crystal; symmetry; system; theory; result; experimental value
MgGeN2; I-42d; at 3 GPa; r2SCAN; "unit-cell edge length a 4.654 angstrom; cell parameter along the c axis 8.507 angstrom; mass density 4.504 g/cm3; average nearest-neighbor distance 1.913 angstrom; minimum distance from Ge to its nearest neighbors 1.862 angstrom; distance from Ge to its farthest first-shell neighbor 1.862 angstrom"; MgGeN2 (Pna21) at ambient pressure: density 4.41 g/cm³ (X-ray density, X-ray powder diffraction)
Re3Si4; I4/mmm; at 8 GPa; r2SCAN; "unit-cell edge length a 3.028 angstrom; cell parameter along the c axis 19.30 angstrom; mass density 12.59 g/cm3; average nearest-neighbor distance 2.501 angstrom; minimum distance from Si to its nearest neighbors 2.455 angstrom; distance from Si to its farthest first-shell neighbor 3.028 angstrom"; -
zinc-blende GaAs; -; -; r2SCAN; "unit-cell edge length a 5.667 angstrom; mass density 5.279 g/cm3; average nearest-neighbor distance 2.454 angstrom; minimum distance from Ga to its nearest neighbors 2.454 angstrom; distance from Ga to its farthest first-shell neighbor 2.454 angstrom"; a = 5.65 Å (zincblende, 298 K), density 5.32 g/cm³ (zincblende, 300 K)
Mn6Zn2CN; Fm-3m, No. 225; -; r2SCAN; "unit-cell edge length a 7.956 angstrom; mean interatomic distance between carbon and its 6 nearest neighbouring atoms 1.987 angstrom; mean interatomic distance between nitrogen and its 6 nearest neighbouring atoms 1.991 angstrom"; -